Calculated properties

Crystal; Space group; Method; Result
KBa3TaO6; R-3c; r2SCAN + spin-orbit coupling; "hole-band spin splitting 0.00 meV; valence-band spin-splitting coefficient α 0.00 eV Å; spin splitting of the conduction band 0.00 meV; k-linear conduction-band spin-splitting coefficient 0.00 eV Å"
AgFr5O2Te; P4/mmm; r2SCAN + spin-orbit coupling; "hole-band spin splitting 0.00 meV; valence-band spin-splitting coefficient α 0.00 eV Å; spin splitting of the conduction band 0.00 meV; k-linear conduction-band spin-splitting coefficient 0.00 eV Å"
NaGa2VO6; C2/c; r2SCAN + spin-orbit coupling; "hole-band spin splitting 0.00 meV; valence-band spin-splitting coefficient α 0.00 eV Å; spin splitting of the conduction band 0.00 meV; k-linear conduction-band spin-splitting coefficient 0.00 eV Å"
AlNiHfLi; F-43m; r2SCAN + spin-orbit coupling; "hole-band spin splitting 91 meV; spin splitting of the conduction band 0.00 meV; k-linear conduction-band spin-splitting coefficient 0.12 eV Å"
C5H8O3S2; P21/c; r2SCAN + spin-orbit coupling; "hole-band spin splitting 0.00 meV; valence-band spin-splitting coefficient α 0.00 eV Å; spin splitting of the conduction band 0.00 meV; k-linear conduction-band spin-splitting coefficient 0.00 eV Å"
Mg2K4Cs2O5; C2/m; r2SCAN + spin-orbit coupling; "hole-band spin splitting 0.00 meV; valence-band spin-splitting coefficient α 0.00 eV Å; spin splitting of the conduction band 0.00 meV; k-linear conduction-band spin-splitting coefficient 0.00 eV Å"
Ag5AuF4; Cm; r2SCAN + spin-orbit coupling; "hole-band spin splitting 24 meV; spin splitting of the conduction band 12 meV; k-linear conduction-band spin-splitting coefficient 0.23 eV Å"
SrAs; P-6m2; r2SCAN + spin-orbit coupling; "hole-band spin splitting 0.00 meV; spin splitting of the conduction band 0.00 meV"
RhAuS2; R-3m; r2SCAN + spin-orbit coupling; "hole-band spin splitting 0.00 meV; valence-band spin-splitting coefficient α 0.00 eV Å; spin splitting of the conduction band 0.00 meV; k-linear conduction-band spin-splitting coefficient 0.00 eV Å"
Rb2SnBr2Cl4; I4/mmm; r2SCAN + spin-orbit coupling; "hole-band spin splitting 0.00 meV; valence-band spin-splitting coefficient α 0.00 eV Å; spin splitting of the conduction band 0.00 meV; k-linear conduction-band spin-splitting coefficient 0.00 eV Å"
SnSr2BaCl8; Pmmm; r2SCAN + spin-orbit coupling; "hole-band spin splitting 0.00 meV; valence-band spin-splitting coefficient α 0.00 eV Å; spin splitting of the conduction band 0.00 meV; k-linear conduction-band spin-splitting coefficient 0.00 eV Å"
Re2CaSr3N6; P-3m1; r2SCAN + spin-orbit coupling; "hole-band spin splitting 0.00 meV; valence-band spin-splitting coefficient α 0.00 eV Å; spin splitting of the conduction band 0.00 meV; k-linear conduction-band spin-splitting coefficient 0.00 eV Å"
Al2SrAs2; P63/mmc; r2SCAN + spin-orbit coupling; "hole-band spin splitting 0.00 meV; valence-band spin-splitting coefficient α 0.00 eV Å; spin splitting of the conduction band 0.00 meV; k-linear conduction-band spin-splitting coefficient 0.00 eV Å"
BiLa3O6; R-3; r2SCAN + spin-orbit coupling; "hole-band spin splitting 0.00 meV; valence-band spin-splitting coefficient α 0.00 eV Å; spin splitting of the conduction band 0.00 meV; k-linear conduction-band spin-splitting coefficient 0.00 eV Å"
Fr3Ge2Cl7; I4/mmm; r2SCAN + spin-orbit coupling; "hole-band spin splitting 0.00 meV; valence-band spin-splitting coefficient α 0.00 eV Å; spin splitting of the conduction band 0.00 meV; k-linear conduction-band spin-splitting coefficient 0.00 eV Å"
C12H7BrCl2O3S; P-1; r2SCAN + spin-orbit coupling; "hole-band spin splitting 0.00 meV; valence-band spin-splitting coefficient α 0.00 eV Å; spin splitting of the conduction band 0.00 meV; k-linear conduction-band spin-splitting coefficient 0.00 eV Å"